Computed values

crystal, symmetry, functional, mean atoms-in-molecules (AIM) basin volume for In [Å³], mean atoms-in-molecules (AIM) basin volume for Ir [Å³], mean atoms-in-molecules (AIM) basin volume for Te [Å³]
Ir4InTe8, F-43m, r2SCAN+rVV10, 26.4, 20.6, 31.8